Formula, Symmetry, Case, Functional, Result
Au₃In₄Sn₂, P3̄m1, "point defect Zn_{Sn}, substituted fraction x = 1/8", optPBE-vdW, DOS within ~0.4 eV of EF 0.347 states/eV per atom
Mg₃Y₂Cu, P6₃/mmc, "point defect Mn_{Mg}, 16.7% Mn doping", AM05, DOS within ~0.4 eV of EF 1.041 states/eV per atom; spin polarization P close to the Fermi level -17.57 %; net spin magnetization integrated over the cell 2.731 μ_B; largest local magnetic moment (spin contribution) 3.368 μ_B
Ba₄Co₄SiGe₃, I4mm, -, SOGGA, DOS within ~0.4 eV of EF 0.781 states/eV per atom
Sc3Si2, P4/mbm, "neutral Si vacancy, 30-atom cell", DFT-HSE06, DOS within ~0.4 eV of EF 0.621 states/eV per atom